grain-boundary diffusion of P along the (11-24)[1-100] symmetric tilt boundary of hcp Ru by DFT-r2SCAN (remark: this method missed its lab check) -> segregation energy from the energetically most favorable site in bulk ruthenium (negative if exothermic) -2.21 eV